La2Ga2In2O (space group I4/mmm)
functional: SevenNet-l3i5 (machine-learned potential)
lowest optical phonon at the zone centre (negative if imaginary): -312.4 cm⁻¹

Cs2Hg2Br2I3Cl (space group Pm), +0.8% uniaxial strain along [001]
functional: r2SCAN meta-GGA
mean electron effective mass: 0.66 electron masses